BaMgGe (space group P4/nmm); r²SCAN; shear modulus 24.8 GPa; Young's modulus 60.3 GPa; Poisson ratio 0.21; density 4.51 g/cm³; hydrostatic bulk modulus 34.9 GPa; universal anisotropy index 0.54 [experimental value: density = 4.56 g/cm³ (anti-PbFCl type, from cell volume, X-ray)]
TaNb4B6 (space group Cmmm); r²SCAN; shear modulus 215 GPa; Young's modulus 516 GPa; Poisson ratio 0.20; density 8.66 g/cm³; hydrostatic bulk modulus 284 GPa; universal anisotropy index 0.09
Ca2MgRh4Ga3 (space group P-4m2); r²SCAN; shear modulus 31.2 GPa; Young's modulus 85.1 GPa; Poisson ratio 0.36; density 6.57 g/cm³; hydrostatic bulk modulus 105 GPa; universal anisotropy index 0.26
ordered CaSe0.25S0.75 (space group P4/mmm); r²SCAN; shear modulus 41.2 GPa; Young's modulus 100 GPa; Poisson ratio 0.22; density 2.92 g/cm³; hydrostatic bulk modulus 58.6 GPa; universal anisotropy index 0.25